Calculated properties

formula, symmetry, case, theory, remark, result
KLi2P, R-3m, -, DD-r2SCANH, -, theoretical VBM–CBM gap 1.81 eV
Cu2C4N2H4IBr, P1, -, rVV10, -, formation energy from the elements -0.16 eV atom⁻¹
SbNO, I212121, -, r2SCAN, without LO-TO splitting, highest optical phonon frequency at Γ 866 1/cm
In3Ga3P4Sb2, P3m1, on the lattice of In3Ga3As4Sb2, PBEsol, -, theoretical VBM–CBM gap 0.00 eV
Mg4AgPt3Sb4, P-43m, -, r2SCAN-L, doubtful, DOS near EF (about ±0.4 eV) 0.318 states/eV per atom; ΔE_mix vs. F-43m MgPtSb and F-43m MgAgSb -10.57 meV atom⁻¹
HgZn3Se4, P3m1, -, PBEsol, doubtful: the gap is so narrow that the bands may be inverted, hole conductivity effective mass (directional harmonic mean) 0.111 m₀
orthorhombic Bi3Pd4Zr3As, No. 23, -, r2SCAN, -, average electron effective mass 0.26 m₀
tetragonal MgB2GeN4, No. 121, -, PBEsol+D3(BJ)-ATM, -, static εr 11.0